O1 Zn1, Ir atom occupying a Zn lattice site (Ir_Zn), charge +1, spin 1, about Cs symmetry, nucleus: Zn with 4 O at 1.96 to 1.99 Å, 3.19 Å from the atom with the most spin, mean of 2 alike | DD-PBE0 on HSE06 geometries | quadrupole coupling constant of ⁶⁷Zn 8.09 MHz | Voronoi spin population of the atom 0.010 electrons